First-principles data

[PET-OMAD-S (machine-learned potential)] Pb2Sn4Te3Se3 (C2/m): volume = 29.4 Å3/atom
[rev-vdW-DF2] B4P2NSb (P-4m2): volume = 11.7 Å3/atom
[r²SCAN+rVV10] CdHfN2 (I41/amd): volume = 12.6 Å3/atom
[r²SCAN+D4] AlSBr (Pmn2₁, #31): volume = 25.8 Å3/atom
[GGA-PBEsol] ZnTiO₃ (Cmc2₁, #36), +1.5% uniaxial strain along [010]: volume = 10.5 Å3/atom
[HSE] K2N2F (C2/m): volume = 18.9 Å3/atom
[r²SCAN+D3(BJ)-ATM] Ga₄PSb₃ (P-4m2, #115): volume = 26.2 Å3/atom
[GGA-PBEsol] SrTe (P63/mmc): volume = 36.6 Å3/atom